Calculated properties

We ran r2SCAN ΔSCF on a random atom in amorphous form of InGaZnO4 (undefected) (remark: not checked against measurements; a learned potential made the glass) and found that its core-level O 1s binding-energy shift (relative to its element's mean in the defect-free film, mean over the 3 sites where it's bonded to 2 In and 2 Zn) is -0.37 eV, its core-level O 1s binding-energy shift (relative to its element's mean in the defect-free film, mean over the 3 sites where it's bonded to 3 In and 1 Ga) is -0.01 eV, its core-level O 1s binding-energy shift (relative to its element's mean in the defect-free film, mean over the 5 sites where it's bonded to 3 In and 1 Zn) is -0.13 eV, its core-level O 1s binding-energy shift (relative to its element's mean in the defect-free film, mean over the 5 sites where it's bonded to 1 In and 2 Ga) is 0.30 eV, its core-level O 1s binding-energy shift (relative to its element's mean in the defect-free film, mean over the 3 sites where it's bonded to 1 In, 2 Ga and 1 Zn) is 0.42 eV and its core-level O 1s binding-energy shift (relative to its element's mean in the defect-free film, mean over the 11 sites where it's bonded to 1 In, 1 Ga and 1 Zn) is -0.21 eV. We ran r2SCAN+rVV10 on an unsaturated bond on a Ga atom bonded to three N atoms, close to the interface of Si3N4 on the polar faces of Al0.25Ga0.75N (0.6 Å into the Al0.25Ga0.75N from interface 1, the metal face, (0001), of Al0.25Ga0.75N against Si3N4, total charge 0, reaction: Ga-H + HF → Ga-F + H2) (remark: one path at one site in one model; the bonds that change differ from those named; the start was held apart, and is no minimum; not checked against measurements) and found that its reaction energy (final less initial state) is -2.51 eV. When a C atom (bonded to 4 Si at 1.78 to 1.87 Å; 2.7 Å from the defect's centre; 1.6 Å into the 4H-SiC from the interface at the Si face (0001) of 4H-SiC) at interstitial H (charge -1; 0.6 Å into the amorphous SiO2 from the interface at the Si face (0001) of 4H-SiC) in a stack of 4H-SiC with SiO2 films on its polar faces is calculated with HSE06 hybrid DFT (remark: one small model of the interface), the intrinsic-atomic-orbital (IAO) charge of C (ground state) is -1.09 e. When an extra Cu atom in amorphous SiO2 of low density (mean over cells' lowest sites) is calculated with HSE06 on r2SCAN geometries (remark: not checked against measurements; the glass is a bond-switching model), the transition level above valence band (+2/+1) is 0.84 eV and the transition level above valence band (+1/-1) is 5.37 eV. When the gas-phase abstraction Pt(CH3)3Cp + H → Pt(CH2)(CH3)2Cp + H2 is calculated with ωB97M-V//ωB97X-D3(BJ) (remark: this method missed its lab check on activation energies), the activation enthalpy at 298 K (from separated reactants, doublet path) is 27.8 kJ/mol. When migration of the hydrogen interstitial in Ti2N (dititanium nitride) (space group P4_2/mnm) is calculated with r2SCAN meta-GGA (remark: not checked against measurements), the migration barrier for diffusion in three dimensions (without zero-point energy) is 0.90 eV and the migration barrier for diffusion in three dimensions (with zero-point energy) is 0.92 eV. We ran ωB97M-V//ωB97X-D3(BJ) on the gas-phase dissociative ionization e⁻ + AlMe(SiH3) → Al(SiH3) + CH3⁺ + 2 e⁻ (remark: not checked against measurements) and found that its thermochemical threshold energy at 0 K is 11.71 eV. When substitutional sulfur on the phosphorus site in zinc-blende boron phosphide (space group F-43m) (q = +1) is calculated with r2SCAN meta-GGA, the displacement of S from the lattice site is 0.00 Å. We ran r2SCAN meta-GGA on H interstitial in amorphous In-Ga-O (In:Ga = 2:1) (number of atoms: 180, sample index: 1) (remark: a learned potential made the glass; the activation energy is too high, to judge by measurements) and found that its long-range migration barrier from the deepest site (charge +1) is 1.41 eV. When an O atom (bonded to 3 In and 1 Zn; 3.32 Å from the defect) at an O vacancy (charge +2; the missing O was bonded to 3 In; nearest metals In at 2.1 Å, In at 2.4 Å, In at 2.5 Å, Ga at 3.1 Å and Zn at 3.5 Å) in amorphous In-Ga-Zn oxide (In:Ga:Zn = 5:1:3) is calculated with r2SCAN meta-GGA (remark: not checked against measurements; a learned potential made the glass; without the cell's charged background, about 0.2 eV higher per unit of positive charge; with the core hole its sign may differ), the initial-state O 1s binding-energy shift (relative to its element's mean in the defect-free film) is 0.05 eV and the initial-state O 1s binding-energy shift (relative to the same atom without the defect) is -0.02 eV. When the gas-phase reaction Mo(NtBu)2(NH2)2 → Mo(NtBu)2(NH2) + NH2 is calculated with ωB97M-V//PBE0-D3(BJ) (remark: not checked against measurements), the bond dissociation enthalpy at 298 K is 347.5 kJ/mol, the Gibbs energy of reaction at 298 K and 1 bar is 297 kJ/mol, the Gibbs energy of reaction at 500 K and 1 bar is 263 kJ/mol and the Gibbs energy of reaction at 700 K and 1 bar is 229 kJ/mol. When Ir on Ta's site in B-Ta2O5 (space group C2/c) is calculated with HSE06 hybrid DFT, the distance from the Ir atom to its nearest neighbour, O (charge +1) is 1.79 Å, the displacement of the Ir atom from the lattice site (charge +1) is 0.13 Å, the distance from the Ir atom to its nearest neighbour, O (charge 0) is 1.79 Å, the displacement of the Ir atom from the lattice site (charge 0) is 0.13 Å, the distance from the Ir atom to its nearest neighbour, O (charge -1) is 1.90 Å and the displacement of the Ir atom from the lattice site (charge -1) is 0.17 Å.